DFT results

## Sc2RuIn(110) surface [#123], d_slab = 6.9 Å
DFT-r2SCAN results
electron work function: 4.13 eV

## LiMnF4(010) surface [#14], d_slab = 7.0 Å
DFT-HSE06 results
E_surf: 0.32 J/m^2

## In4B4P2Sb5As [Fmm2]
PET-OMAD-S (machine-learned potential) results
volume per atom: 22.6 Å^3/atom

## Ba3Ni2O6(101) surface [#139], d_slab = 3.8 Å
PBEsol+SOC results
remark: doubtful: it includes the strain energy of another functional's geometry
E_surf: 0.72 J/m^2

## Hf2Ti3CN4 [#107], O replacing N (site 2 of 4), sublattice concentration 1/20
OFR2 results
density of states N(E) averaged over approximately E_F ± 0.4 eV: 0.375 states/eV per atom

## HfTi3C2 [P-3m1], neutral Ti-on-Hf antisite, 36-atom cell
DFT-PBEsol results
density of states N(E) averaged over approximately E_F ± 0.4 eV: 0.839 states/eV per atom

## ZrTi2Nb6 [#12]
DFT-PBEsol results
lowest q = 0 optical phonon frequency ν_opt (minus sign if imaginary): 94.84 cm-1

## InSbTe2(10-10) surface [#166], d_slab = 7.7 Å
optB86b-vdW results
ionization energy: 4.60 eV

## La5Tl3 [#140]
DFT-PBEsol results
a: 12.67 Å
lattice parameter c: 6.248 Å
theoretical density: 8.664 g/cc
mean distance to the closest neighbouring atom: 3.246 Å
minimum nearest-neighbour distance: 3.124 Å

## Ba4SbBr5(010) surface [#12], d_slab = 9.8 Å
DFT-r2SCAN results
electron affinity χ: 2.57 eV

## ordered AuInTe1.75Se0.25 [#8]
DFT (LDA) results
remark: doubtful: it includes the strain energy of another functional's geometry
formation energy: -0.13 eV/atom

## HfZr4Zn(110) surface [#123], d_slab = 6.6 Å
BEEF-vdW results
remark: doubtful: it includes the strain energy of another functional's geometry
E_surf: 1.60 J/m^2

## TaNb2SiC4 [#156], B replacing C (next to 3 Nb and 1 Si), sublattice concentration 1/16
DFT-HSE06 results
density of states N(E) averaged over approximately E_F ± 0.4 eV: 0.302 states/eV per atom

## V2MoCr [#225], Mn replacing Mo, sublattice concentration 1/8
DFT-HSE06 results
substitution energy E_sub: 1.02 eV

## CoNiCu3(11-20) surface [#160], d_slab = 5.0 Å
HISS results
density of states N(E) averaged over approximately E_F ± 0.2 eV: 0.217 states/eV per atom
spin polarization near the Fermi level: -7.50 %
largest single-site spin moment (m_max): 2.010 Bohr magnetons

## Sr3Pd7Al2 [#12], neutral Pd-on-Al antisite, supercell size: 36 atoms, reference: pure elements
DFT-HSE06 results
remark: doubtful: it includes the strain energy of another functional's geometry
formation energy E_f: 1.42 eV

## HgPb2Br4 [C2/m]
HSEsol results
computed bandgap: 2.01 eV

## LiCaSn [#187]
WC results
computed bandgap: 0.00 eV

## NbPtSi(110) surface [#62], d_slab = 6.6 Å
DFT-HSE06 results
computed bandgap: 0.00 eV

## ScPtAgIn, (110) film, about 12 Å thick, with Li for the outermost Ag
DFT-HSE06 results
electron work function: 3.20 eV

## TaIr(001) surface [#51], d_slab = 9.6 Å
DFT-HSE06 results
electron work function: 4.23 eV

## SrAlVO5 [#15], neutral vacancy on the vanadium sublattice, supercell size: 32 atoms, reference: pure elements
GAM results
remark: doubtful: it includes the strain energy of another functional's geometry
formation energy E_f: 10.95 eV

## Ge3SSeTe [#8]
HSEsol results
computed bandgap: 0.55 eV

## Ba2Zn4Ga3Ge [#21], neutral Ga-on-Zn antisite (site 1 of 3), supercell size: 30 atoms, reference: pure elements
PET-MAD-S 1.6 (machine-learned potential) results
formation energy E_f: -0.42 eV

## Ba3Ru2ZnO9 [#164]
DFT-PBEsol results
volume per atom: 12.7 Å^3/atom

## Ti2VC(11-20) surface [#194], d_slab = 7.3 Å
DFT-HSE06 results
remark: doubtful: it includes the strain energy of another functional's geometry
E_surf: 2.09 J/m^2

## FrRbO4 [C2/m]
MS0 results
computed bandgap: 0.00 eV

## ordered Ge0.4Si0.6(110) surface [#15], H-passivated thin film, t = 9.4 Å
DFT-HSE06 results
computed minimum direct energy gap: 2.791 eV
surface energy referenced to the bulk and molecular H2: 0.271 J/m^2

## HfZrMoN3 [#187], neutral vacancy on the Mo sublattice, supercell size: 48 atoms, reference: pure elements
r2SCAN+SOC results
remark: doubtful: it includes the strain energy of another functional's geometry
formation energy E_f: 0.16 eV

## ordered CdS0.75Te0.25(11-20) surface [#160], d_slab = 6.3 Å
HISS+SOC results
electron affinity χ: 3.63 eV

## ordered In0.625Ga0.375As [#6], neutral vacancy on the Ga sublattice (site 1 of 3), 32-atom host supercell
DFT-r2SCAN results
average displacement of first-nearest-neighbor atoms away from the defect site: -0.166 Å
maximum host-atom displacement: 0.300 Å

## CaZnGa3 [#107]
DFT-PBEsol results
remark: without LO-TO splitting
highest optical phonon frequency at Γ: 245 cm-1